Simulation summary

Compound, Symmetry, System, Theory, Remark, Result
Ra2VNbO6, #225, "v_Ra^{0} defect, 30-atom cell", GGA-PBEsol, not the ground state, average outward movement of the atoms coordinating the defect site 0.019 Å; maximum host-atom displacement 0.174 Å
GeP, #164, "atomically thin sheet, 1 layer", HSE06+D3(BJ), -, CBM depth below vacuum 4.22 eV
Heusler DyPd2Sn, -, "In_Sn defect, 1 in 8", GGA-PBEsol, -, highest spin magnetic moment among all atomic sites 4.747 μ_B
(001)-oriented FeCo3Ge surface, #63, 5.9 Å film, MS-B86bl, -, work function φ 4.53 eV
LaPdAg2In4, #166, "V_Pd^{0} defect, 32-atom cell", r²SCAN, -, average outward movement of the atoms coordinating the defect site -0.016 Å; maximum host-atom displacement 0.067 Å
(110)-oriented RhAu2Zn3 surface, #123, 6.4 Å film, LDA, doubtful: it includes the strain energy of another functional's geometry, E_surf 1.82 J/m2
Sr6Cu5AgZn6, #174, -, r²SCAN+D3(BJ), -, atomic volume 22.0 Å3/atom
Ca2Au2AsSb, P3m1, "neutral Ca vacancy (site 1 of 2), 24-atom cell", HSE, -, density of states within about 0.4 eV of the Fermi energy 0.192 states/eV per atom
(110)-oriented ScFeIrRh surface, #216, 6.5 Å film, GGA-PBEsol, -, work function φ 4.35 eV
Ti3IrO, #140, "V_Ti^{0} defect (14-fold site), 30-atom cell", HISS, -, density of states within about 0.4 eV of the Fermi energy 0.375 states/eV per atom
CeSi2, I41/amd, "(110) surface, 8.6 Å film", GGA-PBEsol, -, work function φ 3.68 eV
Co2PdPt, #2, -, PBEsol+DMFT, -, maximum dynamically screened moment of a d shell in the paramagnetic state 1.507 μ_B; max. instantaneous d moment 1.863 μ_B; quasiparticle mass enhancement 1/Z 3.433
BaCuO2, P4/mmm, -, WC, -, density of states within about 0.4 eV of the Fermi energy 0.298 states/eV per atom
BaTiF6, #166, -, r²SCAN, -, atomic volume 14.3 Å3/atom
ScInGaAl2N5, #20, -, revM06, -, calculated band gap 5.30 eV
(11-20)-oriented CsAgTeCl6 surface, #149, 6.9 Å film, GGA-PBEsol, -, E_surf 0.13 J/m2